Calculated properties

Pd15AuSn4 (#123)
functional: r²SCAN
mean interband ε2 from 800 to 2500 nm: 56

Zr6PdTe2 (#189)
functional: r²SCAN
mean interband ε2 from 800 to 2500 nm: 42